Simulation summary

[optB86b-vdW] MgCuInSn (P3m1): density of electronic states g(E) within roughly 0.2 eV on either side of the Fermi level = 0.295 states/eV per atom
[PBEsol] SnGeN₂ (P6₃/mmc): density of electronic states g(E) within roughly 0.2 eV on either side of the Fermi level = 0.089 states/eV per atom
[PBEsol] MgSb₂C₂ (P3̄m1) (remark: doubtful: it relaxed to a cell whose proportions differ from the given one's by over 8%): density of electronic states g(E) within roughly 0.2 eV on either side of the Fermi level = 0.115 states/eV per atom
[HSE06] Sc₄AsSb₂Bi (P2/m), -3.6% isotropic strain within the (001) plane: density of electronic states g(E) within roughly 0.2 eV on either side of the Fermi level = 0.121 states/eV per atom, E_strain = 25.89 meV per atom, mean in-plane stress σ∥ (positive = tensile) = -4.813 GPa
[HSE06] RuCu8 (I4/mmm), at 3 GPa: density of electronic states g(E) within roughly 0.2 eV on either side of the Fermi level = 0.380 states/eV per atom
[HSE12s] BaMg₂Ag₄ (I4/mmm) (remark: doubtful): density of electronic states g(E) within roughly 0.2 eV on either side of the Fermi level = 0.293 states/eV per atom
[LDA] NiAl₄Ga (P4/mmm), using the NiAl₄Si cell parameters: density of electronic states g(E) within roughly 0.2 eV on either side of the Fermi level = 0.249 states/eV per atom
[WC] MnRu₂Bi (Fm3̄m): density of electronic states g(E) within roughly 0.2 eV on either side of the Fermi level = 0.759 states/eV per atom, Fermi-surface average of vF = 2.679 10⁵ m/s, spin polarization near the Fermi level = 92.68 %, max. atomic spin moment ms = 3.507 μ_B
[WC] ZrPd2 (I4/mmm): density of electronic states g(E) within roughly 0.2 eV on either side of the Fermi level = 0.606 states/eV per atom, Fermi-surface average of vF = 3.818 10⁵ m/s
[TPSS] Pd₂InAl (P6₃/mmc): density of electronic states g(E) within roughly 0.2 eV on either side of the Fermi level = 0.320 states/eV per atom, ΔE relative to P4/mmm = 79.30 meV per atom
[r2SCAN] HfRuCoSi (F4̄3m): density of electronic states g(E) within roughly 0.2 eV on either side of the Fermi level = 0.295 states/eV per atom, Fermi-surface average of vF = 4.207 10⁵ m/s, spin polarization near the Fermi level = 99.92 %, max. atomic spin moment ms = 1.109 μ_B, orientationally averaged unscreened plasma frequency = 3.184 eV, ⟨ρλ⟩ (orientational average) = 22.00 10⁻¹⁶ Ω m²
[rSCAN] RuCu2 (I4/mmm): density of electronic states g(E) within roughly 0.2 eV on either side of the Fermi level = 0.771 states/eV per atom, Fermi-surface average of vF = 4.374 10⁵ m/s
[r2SCAN] V2AlC (R3m): density of electronic states g(E) within roughly 0.2 eV on either side of the Fermi level = 0.528 states/eV per atom, Fermi-surface average of vF = 3.327 10⁵ m/s, orientationally averaged unscreened plasma frequency = 4.188 eV, intraband plasma energy for polarisation parallel to the basal plane = 4.882 eV, bare c-axis plasma frequency ωp,c = 2.224 eV, ⟨ρλ⟩ (orientational average) = 10.98 10⁻¹⁶ Ω m²
[r2SCAN] WRh₂Al₃ (P4/mmm): density of electronic states g(E) within roughly 0.2 eV on either side of the Fermi level = 0.549 states/eV per atom
[LDA (VWN)] Ti₂CuGe (P4/mmm), +1% isotropic strain within the (001) plane: density of electronic states g(E) within roughly 0.2 eV on either side of the Fermi level = 1.022 states/eV per atom, Fermi-surface average of vF = 2.438 10⁵ m/s
[LDA] CaAu₂AgZn₂ (P3̄m1): density of electronic states g(E) within roughly 0.2 eV on either side of the Fermi level = 0.320 states/eV per atom
[HSE06] WMo₂ (Cmme), using the NbMo₂ cell parameters: density of electronic states g(E) within roughly 0.2 eV on either side of the Fermi level = 0.400 states/eV per atom
[HSE06] IrPd₃Cu₄ (P4/mmm): density of electronic states g(E) within roughly 0.2 eV on either side of the Fermi level = 0.554 states/eV per atom
[PBEsol] Ta₃AuZn₂ (P4/mmm): density of electronic states g(E) within roughly 0.2 eV on either side of the Fermi level = 0.490 states/eV per atom, polycrystalline shear modulus in the Voigt-Reuss-Hill approximation = 81.33 GPa, Hill-averaged Young's modulus = 213.1 GPa, elastic constant C11 = 311.4 GPa, elastic constant C12 = 103.9 GPa, elastic constant C13 = 148.5 GPa
[HSEsol] ZnLi₃ (Pm3̄m): density of electronic states g(E) within roughly 0.2 eV on either side of the Fermi level = 0.356 states/eV per atom, Fermi-surface average of vF = 8.895 10⁵ m/s
[SOGGA] Ge₂MnSe₄ (R3̄m), under 2 GPa: density of electronic states g(E) within roughly 0.2 eV on either side of the Fermi level = 0.447 states/eV per atom, spin polarization near the Fermi level = 36.13 %, max. atomic spin moment ms = 3.433 μ_B
[r2SCAN] YIrPO (P4/nmm): density of electronic states g(E) within roughly 0.2 eV on either side of the Fermi level = 0.215 states/eV per atom
[HISS] TaPd (P4/nmm), +3% biaxial strain in the (001) plane, other dimensions held: density of electronic states g(E) within roughly 0.2 eV on either side of the Fermi level = 0.345 states/eV per atom, Fermi-surface average of vF = 6.287 10⁵ m/s, E_strain = 45.11 meV per atom, mean in-plane stress σ∥ (positive = tensile) = 13.82 GPa
[LDA] Sn2PbSi (C2): density of electronic states g(E) within roughly 0.2 eV on either side of the Fermi level = 0.043 states/eV per atom, polycrystalline shear modulus in the Voigt-Reuss-Hill approximation = 29.84 GPa, Hill-averaged Young's modulus = 74.73 GPa, polycrystalline Poisson's ratio ν (Hill average) = 0.252, isotropic aggregate VP = 3.711 km s⁻¹, polycrystalline transverse sound velocity = 2.135 km s⁻¹